Simulation summary

crystal  space group  case  functional  remark  result
a-InZnO (In:Zn = 5:1)  -  O atom (bonded to 3 In; 1.79 Å from the defect) at interstitial H (charge +1; as a hydroxyl; nearest metals In at 2.6 Å, In at 2.7 Å, In at 2.8 Å, In at 2.9 Å and In at 3.1 Å)  LAK on r2SCAN geometries  such values missed their lab check; a learned potential made the glass  nuclear quadrupole coupling constant C_Q of ¹⁷O 3.35 MHz
HfZrO₄  Pc, no. 7  (F_O + Sr_Hf) complex, polar orthorhombic phase, Hf and Zr in alternate (001) planes, charge 0, spin 1/2, on the O site with 2 Hf and 1 Zr at a mean 2.11 Å, about C1 symmetry, nucleus: Zr with 7 O at 2.06 to 2.21 Å, 3.18 Å from the atom with the most spin  PBEsol on HSE06 geometries  this charge is never the stable one; the defect's images may have set the spin's place  ⁹¹Zr quadrupole coupling constant C_Q 18.9 MHz; spin-up minus spin-down electron count in the atom's Voronoi cell -0.005 electrons
HfO₂  Pca2₁, no. 29  (Y_Hf + Zr_Hf) complex, charge +1, spin 1, about C1 symmetry, nucleus: Hf with 7 O at 2.02 to 2.18 Å, 2.18 Å from the atom with the most spin  r2SCAN on HSE06 geometries  the electron may be partly the host's own; the isotropic part lacks core polarization  ¹⁷⁷Hf Fermi contact hyperfine interaction -13.7 MHz; axial part (A∥ − A_iso)/2 of the ¹⁷⁷Hf hyperfine tensor -0.32 MHz
IrSi  Pnma, no. 62  vacancy-mediated migration of hafnium, Ir-substitutional, in a pair with V_Ir, axes chosen so that c > a > b  PBEsol on r2SCAN geometries  not checked against measurements; activation energies built on it missed their lab check  migration barrier E_m (∥ [010]) 3.05 eV; upper-bound activation energy for migration in three dimensions 3.55 eV; maximum saddle-point energy of the dopant-moving jumps, with the lowest dopant–vacancy pair as zero 2.97 eV